Simulation summary

Q: What does DFT (PBEsol) give for a neutral P vacancy in LaMnNP [P4/nmm] (32-atom cell)?
A: The density of electronic states g(E) within roughly 0.4 eV on either side of the Fermi level is 0.495 states/eV per atom, the spin polarization ratio near the Fermi energy is -15.11 %, the total spin moment per cell is 12.87 Bohr magnetons and the largest single-site spin moment (m$_{max}$) is 1.871 Bohr magnetons.

Task: estimate the PET-MAD-S 1.6 (machine-learned potential) result for ordered Ba$_{4}$AgAs$_{0.5}$P$_{0.5}$ [C2/m, no. 12].
Answer: isotropic aggregate V$_{S}$ 1.501 km s⁻¹ and θ$_{D}$^el 134.5 K